Formula; Symmetry; System; Theory; γ_surf [J m-2]
CaReB4; Pbam; (110) surface; r2SCAN; 2.43